Simulation summary

Compound	Symmetry	Method	Orientationally averaged electronic relative permittivity ε_r,∞	Orientationally averaged refractive index in the long-wavelength limit
Ba1 Pb2 Se1 Te2	No. 71	AK13	10.43	3.230